First-principles data

Task: estimate the r²SCAN result for tetragonal FeNi6Sb (P4/mmm).
Answer: magnetic moment per atom 0.7 μB per atom

Q: What does r2SCAN+D3(BJ) give for orthorhombic VBr2I (Ama2) (spins up-up-down-down)?
A: The magnetic moment per atom is 0.0 μB per atom.

Task: estimate the r²SCAN result for TiCr2AlC2 (P63/mmc).
Answer: magnetic moment per atom 0.5 μB per atom

Task: estimate the GGA-PBEsol result for MnRuP (P-62m) (remark: not the ground state).
Answer: magnetic moment per atom 1.2 μB per atom

Task: estimate the SCAN result for rhombohedral Ca2MnI6 (R-3).
Answer: magnetic moment per atom 0.6 μB per atom

Q: What does r2SCAN+SOC give for tetragonal UAg2Ge2 (I4/mmm)?
A: The magnetic moment per atom is 0.6 μB per atom.

Q: What does r2SCAN+rVV10 give for trigonal Li14MnCuO9 (P3) (+2% biaxial strain in the (0001) plane) (remark: doubtful: the cells may be in different spin or electronic states, so their differences needn't come from the stated change)?
A: The magnetic moment per atom is 0.2 μB per atom.

Task: estimate the GGA-PBEsol result for Re4Fe2PtNi3 (P4mm).
Answer: magnetic moment per atom 0.4 μB per atom

Task: estimate the r²SCAN result for orthorhombic MoFe2B4 (Immm) (-1% biaxial strain in the (001) plane).
Answer: magnetic moment per atom 0.3 μB per atom

Q: What does DFT-LDA give for tetragonal Tl2MnGeTe4 (I-42m)?
A: The magnetic moment per atom is 0.0 μB per atom.

Task: estimate the WC result for tetragonal Co3Mn2Ru2Ni (P-4m2).
Answer: magnetic moment per atom 0.5 μB per atom

Task: estimate the HSE12s result for Mn2Ge (P63/mmc) (spins ferromagnetic).
Answer: magnetic moment per atom 2.3 μB per atom

Task: estimate the DFT-LDA result for PuOs2Ge2 (I4/mmm).
Answer: magnetic moment per atom 1.0 μB per atom

Q: What does r2SCAN+rVV10 give for tetragonal LaFe4Al8 (I4/mmm)?
A: The magnetic moment per atom is 0.6 μB per atom.

Task: estimate the GGA-PBEsol result for monoclinic Au7Ni2In2 (C2/m) (on the lattice of Au7Ag2In2).
Answer: magnetic moment per atom 0.1 μB per atom

Task: estimate the HSE result for Pu3Al (P4mm).
Answer: magnetic moment per atom 0.0 μB per atom